DFT results

## germanium Ge-Ge bond oxidation (aqueous, oxidizer H<sub>2</sub>SO<sub>5</sub>, cluster model GeH(OH)<sub>2</sub>-GeH<sub>3</sub>), 3 more explicit waters, c(etchant) = 1 mol/L, etchant preassembled, oxidation in multiple steps
PBE0-D3(BJ)/SMD//B3LYP-D4 results
remark: this method missed its lab check; B3LYP-D4 and ωB97M-V disagree, so the saddle may be misplaced; ωB97M-V's barriers for Ge and SiGe are far above those from measured etch rates
ΔG‡(25 °C, largest rise from reactants or any earlier minimum): 77.3 kJ mol⁻¹
log10 of the Eyring rate constant per bond (s⁻¹) at 25 °C and 1 M preassociated etchant: -0.8

## amorphous In-Ga-Zn-O (In:Ga:Zn = 3:2:1), O atom (bonded to 3 In and 1 Zn; 3.35 Å from the defect) at interstitial H (charge +1; as a hydroxyl; nearest metals In at 2.3 Å, In at 2.5 Å, In at 2.6 Å, Zn at 2.7 Å and In at 2.8 Å)
r2SCAN results
remark: such values missed their lab check; a learned potential made the glass; the sign means little, as η is near 1
C_Q(¹⁷O): 2.50 MHz
η (EFG): 0.94